Calculated properties

compound & case & theory & remark & result \\
\hline
the reaction cyclo[CCHCH2CHCCHCH2CH]* + O* → cyclo[CCCH2CHCCHCH2CH]* + OH* on Pt(111) & - & RPBE//rev-vdW-DF2 & not checked against measurements & reaction energy (each species adsorbed separately) 0.22 eV \\
Hf2Si2O5N2 (amorphous) & reaction Si-N + HCl → Si-Cl + H-N of one molecule with one Si-N bond, single bond of length 1.7 Å chosen for a low saddle-point energy, nearest neighbours 3 O and 1 N for the attacked Si, 2 Si and 2 Hf for the leaving N, angles to the bond at the latter 88°, 121° and 142° & r²SCAN+rVV10 & this method missed its lab check on reaction energies; a learned potential made the glass; the search is unsure in glasses with a metal; the attacked bond doesn't fully break & reaction energy (from the free gas and the empty glass, negative if favourable) 0.42 eV \\
the reaction CH2CCH* → CH2C* + CH* on Mo/Si-terminated tetragonal MoSi2(110) & - & optB88-vdW//rev-vdW-DF2 & not checked against measurements & reaction energy (each species adsorbed separately) -0.87 eV \\
the reaction CH3OH* → CH3O* + H* on Ir(111) precovered with 2.9 CH2CHCH2 per nm² & 1.03 nm² cell & r²SCAN+rVV10//rev-vdW-DF2 & not checked against measurements & reaction energy (each species adsorbed separately) -0.25 eV \\
RuAl(110) with 4.0 Cl per nm² on its terrace & etch step *RuCl + *Cl → RuCl2(g) (the Ru is an adatom, and takes Cl from the terrace), 1.00 nm² supercell & RPBE//r²SCAN+rVV10 & not checked against measurements; its electronic state is in doubt; r2SCAN+rVV10's magnetism here may be an artefact; the open-shell product is less sure & reaction energy (to the separated products) 3.49 eV; desorption energy of the gaseous product (from its lowest adsorbed form found) 3.10 eV \\
SiO2(101) (α-cristobalite, 4.9 single silanols/nm²) & reaction La-O-H* + SiH(NMe2)3 → La-O-SiH(NMe2)2* + HNMe2 (next cycle's ligand exchange; following O-H* + LaCp3 → O-La(C5H5)2* + CpH and then O-La(C5H5)2* + H2O → O-La(C5H5)(OH)* + CpH and then O-La(C5H5)(OH)* + H2O → O-La(OH)2* + CpH; the grafted La is bonded to two O and two OH of the surface), cell area 1.63 nm² & RPBE//r²SCAN+rVV10 & not checked against measurements; the by-product is still bonded; the reference surface relaxed to a lower form; the starting fragment isn't quite the equation's & reaction energy (from the separated reactants to the adsorbed products, before desorption) -0.02 eV; desorption energy of the gaseous product -0.59 eV \\
reaction Ni(tmeda)Cl2* → Ni(tmeda)Cl* + Cl* on Al-terminated Ni2Al3(10-11) & tmeda: tetramethylethylenediamine & RPBE//rev-vdW-DF2 & this method puts whole depositions too far uphill; may be bound too weakly, as this method favours another spin & reaction energy (each species adsorbed separately) -0.83 eV \\
NiAl(110) with 1.1 Br per nm² on its terrace & etch step *Ni + *Br → NiBr(g) (the Ni is an adatom, and takes Br from the terrace), 0.92 nm² cell & rev-vdW-DF2//r²SCAN+rVV10 & not checked against measurements; another form of the site takes a further ligand with no barrier & reaction energy (to the adsorbed products, before desorption) -0.36 eV \\
otherwise H-covered Ge(001)-2×1 & reaction I* + H* → HI(g) (recombinative desorption) at facing atoms of two dimer rows (Ge-I and Sn-H), 2.56 nm² cell & r²SCAN+rVV10 & not checked against measurements & reaction energy (to the adsorbed products, before desorption) 2.05 eV \\
Si(100)-(2×1), with one F on each dimer atom & etch step F(g) → F (on its neighbour Si), with the surface's Si-Si parted (the first reaction of F• near the Si-Si back bond of (*Ge)(*Si)SiF2; once the site has reacted with 1 F2; Ge in place of one of the site's Si neighbours), 1.18 nm² cell & HSE06-D3(BJ)//r²SCAN+rVV10 with a CCSD(T) cluster correction & not checked against measurements & reaction energy (from the separated reactants to the product) -2.89 eV \\
the reaction N2H4* → NH2NH* + H* on Ru(0001) precovered with 2.9 CH2CHCH2 per nm² & 1.02 nm² cell & optB88-vdW//rev-vdW-DF2 & not checked against measurements & reaction energy (each species adsorbed separately) -0.82 eV \\
SiH3CH3* → CH3* + SiH3* on Mo3Si(110) with Si termination and a CO precoverage of 3.0 per nm² & supercell area of 1.35 nm² & optB88-vdW//rev-vdW-DF2 & not checked against measurements & reaction energy (each species adsorbed separately) 0.14 eV \\
decomposition of adsorbed Mo(PF3)5 to adsorbed Mo(PF3)4 and PF3 over the Mo/N-terminated (001) surface of β-Mo2N & - & rev-vdW-DF2 & this method puts whole depositions too far uphill & reaction energy (each species adsorbed separately) -1.33 eV \\
Co(tmeda)Cl2* + Si* → Co(tmeda)Cl* + SiCl* on Co(0001) & tmeda: tetramethylethylenediamine & r²SCAN+rVV10//rev-vdW-DF2 & this method puts whole depositions too far uphill; a bond is so stretched that an adsorbate may be little more than its pieces; a pose with a barely broken bond is lower & reaction energy (each species adsorbed separately) 0.33 eV \\
amorphous Si3N4 with 4.3 NH2 and 4.3 NH per nm² & etch step (*N)SiF3 + HF(g) → *NH + SiF4(g) (HF breaking the last Si-N back bond; once the site has reacted with 2 HF), at the Si that starts bonded to F at 1.58, F at 1.58, F at 1.58 and N at 1.67 Å, whose 1.67 Å bond breaks, 1.16 nm² cell & r²SCAN+rVV10 & not checked against measurements; its edge-sharing tetrahedra may be unusually reactive; one patch of a glass that a learned potential made; one site of one small amorphous model; the surface is metastable, as it has a lower form & reaction energy (from the separated reactants to the separated products) -0.14 eV; reaction energy (from the separated reactants to the adsorbed products, before desorption) -0.52 eV; desorption energy of the gaseous product 0.38 eV \\
elementary step Mo(C6H6)2* → Mo(C6H6)* + C6H6* on Mo(110) at an O precoverage of 11.4 nm⁻² & supercell area of 1.75 nm² & r²SCAN+rVV10//rev-vdW-DF2 & this method puts whole depositions too far uphill; includes a transfer of charge that depends on the cell, and is probably overstated; the layer rearranges into a higher form than its reference, and a lower one may exist; the layer has a lower arrangement that the search missed & reaction energy (each species adsorbed separately) -1.14 eV \\
CNH* dissociating to CN* + H* on Al/Cu-terminated η2-CuAl(001) (b < c < a) & - & rev-vdW-DF2 & not checked against measurements & reaction energy (each species adsorbed separately) -0.56 eV \\
SiH3CH3* → SiH2CH3* + H* on CoSi2(111), Si-terminated, 3.6 CO nm⁻² precoverage & supercell area of 1.12 nm² & optB88-vdW//rev-vdW-DF2 & not checked against measurements & reaction energy (each species adsorbed separately) -0.33 eV \\
Si0.5Ge0.5(100)(2×1) with two H per dimer (one on each atom) & etch step (*GeH)(*Si)2SiH + F2(g) → (*GeH)(*Si)SiHF + *SiF (F2 breaking the Si-Si back bond), reacting Si initially bonded to H (1.49 Å), Si (2.35 Å), Si (2.36 Å) and Ge (2.46 Å), breaking the 2.36 Å bond, cell area 1.22 nm² & r²SCAN+rVV10 & not checked against measurements; one random arrangement of the alloy & reaction energy (from the separated reactants to the product) -7.06 eV \\
otherwise clean AlSb(110) & reaction CH3* + H* → CH4(g) (recombinative desorption) at two top atoms that face each other across a trough (Al-CH3 and Sb-H), 1.61 nm² cell & r²SCAN+rVV10 & not checked against measurements & reaction energy (to the separated products) -0.50 eV; reaction energy (to the adsorbed products, before desorption) -0.69 eV; desorption energy of the gaseous product 0.18 eV \\
ZnSnO3 (amorphous) & reaction Zn-O + H2O → Zn-OH + H-O of one molecule with one Zn-O bond, lowest obtained in a survey of bonds of the same type & r²SCAN on r²SCAN+rVV10 geometries & the same calculation in r2SCAN+rVV10 missed its lab check on reaction energies; a learned potential made the glass; the search is unsure in glasses with a metal; the attacked bond doesn't fully break & reaction energy (from the free gas and the empty glass, negative if favourable) -0.10 eV \\
the reaction cyclo[C(CH3)(O)CHCHCHCH]* + O* → cyclo[C(CH3)(O)CHCCHCH]* + OH* on Rh(100) & - & RPBE//rev-vdW-DF2 & not checked against measurements & reaction energy (each species adsorbed separately) 0.41 eV \\
hydroxylated monoclinic HfO2(-111) surface bearing 2.3 terminal OH and 2.3 bridging OH per nm² & reaction O-H* + SiH2Me2 → O-SiHMe2* + H2 (first ligand exchange), cell area 1.31 nm² & rev-vdW-DF2//r²SCAN+rVV10 & not checked against measurements; other bonds change too & reaction energy (from the separated reactants to the separated products) -0.55 eV; reaction energy (from the separated reactants to the adsorbed products, before desorption) -0.62 eV; desorption energy of the gaseous product 0.08 eV \\
AlN(10-10) with each topmost Al capped by one OH and each topmost N by one H & etch step *Al + *NH2 + HCl(g) → *Al-Cl + NH3(g) (HCl turning NH2 into NH3; once the site has reacted with 1 HCl), cell area 0.93 nm² & rev-vdW-DF2//r²SCAN+rVV10 & not checked against measurements; includes the relief of any strain from the step before; other bonds change too; the surface is metastable, as it has a lower form & reaction energy (from the separated reactants to the separated products) -0.05 eV; reaction energy (from the separated reactants to the adsorbed products, before desorption) -0.21 eV \\